Computed values

formula & space group & case & functional & total energy per atom referenced to zero strain [meV per atom] & mean in-plane stress (negative in compression) [GPa] \\
\hline
CdHg$_{4}$SeTe$_{4}$ & No. 44 & under biaxial strain of -3% in the (001) plane, other dimensions fixed & MACE-MPA-0 (machine-learned potential) & 16.11 & -2.557 \\
Ag-Cu-Au-Sn compound AgCuAu$_{3}$Sn$_{3}$ & No. 156 & biaxial ε$_{∥}$ = +1.5%, (10-10) plane & PET-OMat-S (machine-learned potential) & 1.967 & 1.000 \\